DFT results

We ran r²SCAN on W4Zn3 in P21/m and found that its volume is 15.2 Å³ per atom.
When NiPdCu2 in P4/mmm is calculated with PBEsol, the volume is 11.9 Å³ per atom.
We ran r2SCAN+rVV10 on perovskite barium zirconium trisulfide and found that its volume is 24.9 Å³ per atom.
We ran r2SCAN+rVV10 on La2SnO4 in I4/mmm and found that its volume is 16.1 Å³ per atom.
When CuCoInO4 in P4122 is calculated with r2SCAN+U, the volume is 11.3 Å³ per atom.
When AgZrNS in Pmmn is calculated with r²SCAN, the volume is 17.7 Å³ per atom.
We ran r2SCAN+rVV10 on Ag5S3 in I4/m (ISPIN = 1) and found that its volume is 20.0 Å³ per atom.
We ran r²SCAN on BaFe2P4 in I4/mmm and found that its volume is 17.8 Å³ per atom.
When Ti2VTeSe4 in C2/m is calculated with r2SCAN+rVV10, the volume is 21.7 Å³ per atom.
We ran r2SCAN+U on MnFeF6 in C2/c and found that its volume is 12.6 Å³ per atom.
We ran r²SCAN on CuNiO3 in R-3 and found that its volume is 9.1 Å³ per atom.
We ran r²SCAN on Nb3Mo2C in P4132 and found that its volume is 15.3 Å³ per atom.